Computed values

HSE06 hybrid DFT predicts that Ti4Nb4Mo4CoCu3 (P-43m) (remark: doubtful: it includes the strain energy of another functional's geometry) has an energy of mixing from TiNbMoCo and TiNbMoCu in the F-43m structure of -35.87 meV/atom.